Computed values

Task: estimate the ωB97M(2)//PBE0-D3(BJ) result for the gas-phase reaction CH3NCHC(CH2)OH → CH3NCHCCH + H2O (remark: not checked against measurements).
Answer: reaction enthalpy Δ_rH at T = 298 K 152.2 kJ/mol

Q: What does r²SCAN-D4//PBE0-D3(BJ) give for the gas-phase reaction Al(iPr-amd)Cl2 → Al(CH3)Cl2 + CH3CH(CH3)NC(CH3)NCHCH3 (iPr-amd: N,N'-diisopropylacetamidinate) (remark: not checked against measurements)?
A: The reaction enthalpy Δ_rH at T = 298 K is 288.0 kJ/mol.

Q: What does PBE0-D3(BJ)//ωB97X-D3(BJ) give for the gas-phase abstraction Rh(EtCp)(chd) + H → Rh(cyclo[C(CHCH3)CHCHCHCH])(chd) + H2 (chd: 1,3-cyclohexadiene) (remark: the same calculation in ωB97M-V missed its lab check on transition metals' reaction enthalpies)?
A: The enthalpy change of the reaction at 298 K is -60.6 kJ/mol.

Q: What does CCSD(T)//ωB97X-D3(BJ) give for the vapor-phase oxidative addition (OA) step Ru(CO)4 + NH3 → RuH(NH2)(CO)4 (remark: the same calculation in ωB97M-V missed its lab check on transition metals' reaction enthalpies)?
A: The enthalpy change of the reaction at 298 K is -18.0 kJ/mol.